First-principles data

## ZnIn₂GeN₄ [#121]
hybrid DFT (HSE06) results
theoretical VBM–CBM gap: 1.58 eV

## Ba₂CdAs₂(1 3 0) slab [#36]
HSE06, as a correction to r2SCAN+rVV10 results
IP (HSE06): 3.07 eV
EA (HSE06, most stable surface): 1.89 eV

## FeB-type zirconium monogermanide
DFT (r2SCAN) results
cell volume per atom: 18.8 A^3/atom

## Y₂N [#166]
DFT (r2SCAN) results
largest atomic magnetic moment: 0.13 μ_B
net magnetization: 0.00 T
magnitude of the spin polarisation P at the Fermi energy: 0.00 %
E(lowest non-FM order) − E(FM): -15 meV per magnetic atom

## YOsB4 [Pbam]
r2SCAN+rVV10 results
total magnetic moment per atom: 0.00 μB per atom

## Sc₃Mg₃Pt₂(101̄0) slab [#189]
DFT (r2SCAN) results
surface energy per unit area: 1.13 J/m²

## wurtzite MgSe [P63mc], (10-10) surface
DD-RSH-CAM, as a correction to r2SCAN+rVV10 results
depth of the DD-RSH-CAM conduction band minimum below the vacuum level: 2.70 eV
ionisation energy of the most stable surface (DD-RSH-CAM): 7.44 eV

## MnBO₃ [#15]
r2SCAN+U, with faces that a learned potential relaxed and DFT didn't results
nanoparticle formation energy ΔEf at a size of 5 nm, using slab models relaxed only with a machine-learned interatomic potential: -2.275 eV per atom

## V₃GeN [#38], no spin
DFT (r2SCAN) results
density ρ: 6.77 g/cm³
cohesive energy: 5.34 eV per atom
density of states at the Fermi level: 0.626 per eV per atom

## Hf3P [P42/n], no spin
DFT (r2SCAN) results
density ρ: 12.47 g/cm³
cohesive energy: 6.48 eV per atom
density of states at the Fermi level: 0.537 per eV per atom

## BaPd₃Ga₂(101̄1) slab [#191]
DFT (r2SCAN) results
surface energy per unit area: 1.05 J/m²

## RbHgI₃ [#14]
G0W0 from r2SCAN (with r2SCAN's spin-orbit coupling added) results
theoretical Eg^dir (G0W0+SOC): 3.66 eV
theoretical G0W0+SOC direct–fundamental gap difference: 0.00 eV